Calculated properties

Formula, System, Functional, Remark, "log₁₀ of the reaction probability per gas-surface collision at 300 °C, without blocking by the layer"
reaction Mo((CH3)3CN)2(N(CH3)2)2* → Mo((CH3)3CN)2(CH3NCH2)(N(CH3)2)* + H* on Mo(110) precovered with 5.7 CH3 per nm², 1.75 nm² cell, harmonic transition-state theory on RPBE//rev-vdW-DF2, "getting through the layer probably has a higher barrier; may be too fast, as any rise to the separated fragments isn't counted", -60.3